Computed values

With PBEsol ΔSCF on r²SCAN+rVV10 geometries, we obtain for a surface Mo atom (bonded to 10 Mo, and to Si of the adsorbate; level with the adsorbate-free surface's top heavy atom) beside reacted SiF4 (split into F3Si (on Mo) and F (on Mo)) on adsorbate-free Mo (110) facet (adsorbed at a surface density of 0.89 × 10¹⁴ per cm²) (remark: its lab check passed, but had no case like this; other products may be lower) a BE(Mo 3d5/2) relative to the Fermi edge with single-line experimental calibration of 227.49 eV and a Mo 3d5/2 core-level shift with respect to the substrate line of -0.41 eV.